First-principles data

formula	space group	system	method	remark	result
intralayer O interstitial in free-standing monolayer 2H-MoS2	-	-	dielectric-dependent range-separated hybrid r2SCAN	the same atoms are lower as another defect; such values missed their lab check	transition level above valence band (+1/0) 0.20 eV; transition level below conduction band (+1/0) 2.56 eV; transition level relative to the vacuum level (+1/0) -6.46 eV
magnesium aluminum oxide spinel	#227	F_i	r2SCAN with HSE06 band edges	a lower state may be missing; the host's gap may be too narrow; the carriers probably lie mostly on the host's atoms	transition level above valence band (+1/-1) 2.71 eV; transition level below conduction band (+1/-1) 4.47 eV